{"compound": "S5Se2TeZn8", "space_group": "P3m1", "system": "(0001)-plane biaxial strain: +1.5%", "method": "PET-OMAD-S (machine-learned potential)", "total energy per atom referenced to zero strain [meV/atom]": 3.922, "mean in-plane normal stress in the tension-positive convention [GPa]": 1.942}
{"compound": "HfTi3MoTe10", "space_group": "P3m1", "method": "DFT (LDA)", "electronic DOS in a window of about ±0.4 eV centered on the Fermi energy [states/eV per atom]": 0.570}
{"compound": "Co4Ni3Pd", "space_group": "P2/m", "method": "DFT (PBEsol)", "formation enthalpy [eV per atom]": 0.05}
{"compound": "LaO6SbSn", "space_group": "P312", "method": "LAK", "theoretical bandgap energy [eV]": 4.24}
{"compound": "BFeMnNi", "space_group": "I-4", "method": "DFT (PBE)", "magnetization M [μ_B/atom]": 0.43}
{"compound": "Cu2In3Y3", "space_group": "P-62m", "method": "HISS", "theoretical bandgap energy [eV]": 0.00}
{"compound": "Se3Sr2", "space_group": "P-1", "method": "AM05", "formation enthalpy [eV per atom]": -1.54}
{"compound": "Ag3Sb2", "space_group": "Ibam", "method": "hybrid DFT (HSE06)", "formation enthalpy [eV per atom]": 0.11}
{"compound": "Co7W", "space_group": "Fm-3m", "system": "(001)-plane biaxial strain: +1%", "method": "DFT (PBEsol)", "electronic DOS in a window of about ±0.2 eV centered on the Fermi energy [states/eV per atom]": 1.042, "electron spin polarization in an energy window around EF [%]": -49.16, "largest single-site spin moment (m_max) [μ_B]": 1.830, "magnetocrystalline anisotropy K per atom (K > 0 for an easy axis) [meV/atom]": -0.035, "magnetocrystalline anisotropy energy per unit volume (positive values favor an easy axis) [MJ/m³]": -0.516, "orbital contribution to the magnetic moment of the most magnetic element [μ_B]": 0.051}
{"compound": "C2P2Sc3V", "space_group": "P-3m1", "method": "PET-MAD-S 1.6 (machine-learned potential)", "arithmetic mean of the Voigt and Reuss shear moduli [GPa]": 83.40, "aggregate Young's modulus Y (VRH) [GPa]": 208.8, "c11 [GPa]": 213.1, "c12 [GPa]": 94.31, "c13 [GPa]": 92.89, "c33 [GPa]": 286.2}
{"compound": "C5H4Br2OS2", "space_group": "C2/c", "system": "under 3 GPa", "method": "r²SCAN+D3(BJ)", "theoretical bandgap energy [eV]": 2.40}
{"compound": "Ba2CaSb2", "space_group": "P-3m1", "method": "PET-OMat-S (machine-learned potential)", "lowest optical phonon frequency at Γ (imaginary shown as negative) [cm^-1]": 53.42}
{"compound": "Mn3Si", "space_group": "Pm-3n", "measured": "Mn3Si (DO3, Fm-3m): ordered moment 1.7 μB (for Mn, B site, neutron diffraction)", "method": "DFT (r2SCAN)", "electronic DOS in a window of about ±0.2 eV centered on the Fermi energy [states/eV per atom]": 0.888, "electron spin polarization in an energy window around EF [%]": 56.50, "largest single-site spin moment (m_max) [μ_B]": 1.784}
{"compound": "Pt5Ti3", "space_group": "P2/m", "method": "DFT (PBEsol)", "formation enthalpy [eV per atom]": -0.89}
{"compound": "Co2FeNi", "space_group": "I-4m2", "system": "(001)-plane biaxial strain: +0.8%", "method": "MEAM (force field)", "cell volume per atom [Å3/atom]": 11.4}
{"compound": "YSc4GaN6", "space_group": "P2/m", "system": "+3% uniaxial strain along [100]", "method": "DFT (PBEsol)", "cell volume per atom [Å3/atom]": 11.7}